Calculated properties

TaTi$_{2}$N$_{2}$ [#36] by DFT-r2SCAN → mean atomic volume 11.5 Å³ per atom
LuNi7O8 [I4/mmm] by r2SCAN+U → E$_{f}$ -1.46 eV per atom
NiSr$_{4}$O$_{5}$ [#59] by r2SCAN+U → maximum local magnetic moment 1.60 μB, saturation magnetization 0.00 T, energy of the lowest non-ferromagnetic order relative to the ferromagnetic state -30 meV per magnetic atom
Y3MnFe2C6 [Amm2, orthorhombic], (100) surface by DFT-r2SCAN → work function 2.43 eV
Cs$_{4}$AsS$_{5}$ [#12] by DFT-r2SCAN → mean atomic volume 36.9 Å³ per atom
TlGaAs2 [I-42d], (001) surface by r2SCAN+rVV10 → E$_{surf}$ 0.71 J/m²
Sn$_{2}$MoNb [#166] by DFT-r2SCAN → magnetic moment per atom 0.00 Bohr magnetons per atom
Mg$_{2}$PbO$_{4}$ [#74] by HSEsol → computed VBM–CBM gap 2.02 eV
Hf$_{7}$Si [#29] by DFT-r2SCAN → magnetic moment per atom 0.00 Bohr magnetons per atom
Fe$_{3}$BiO$_{6}$ [#19] by r2SCAN+U+rVV10 → maximum local magnetic moment 3.97 μB, saturation magnetization 0.00 T, energy of the lowest non-ferromagnetic order relative to the ferromagnetic state -112.5 meV per magnetic atom
RuBiLaO$_{5}$ [#12] by r2SCAN+rVV10 → calculated density 7.90 g/cm³, energy relative to the most stable decomposition products 28 meV per atom, cohesive energy (E$_{coh}$) 5.53 eV per atom
CuY$_{3}$O$_{5}$ [#194] by DFT-r2SCAN → calculated density 5.17 g/cm³, energy relative to the most stable decomposition products 232 meV per atom, cohesive energy (E$_{coh}$) 6.46 eV per atom
BiSc2F3 [Cmcm] by r2SCAN+rVV10 (remark: the magnetic order is undecided) → maximum local magnetic moment 0.08 μB, saturation magnetization 0.01 T, modulus of the electron spin polarization P(E$_{F}$) 61 %
Cs$_{2}$HgTe$_{2}$O$_{6}$ [#12] by DFT-HSE06 → computed direct band gap 4.32 eV, computed band gap with SOC 4.17 eV
Sb$_{2}$Po$_{2}$Te [#166] by r2SCAN+rVV10 → E$_{f}$ -0.09 eV per atom
K2TiO2S [Cmcm, orthorhombic] by DFT-r2SCAN → magnetic moment per atom 0.00 Bohr magnetons per atom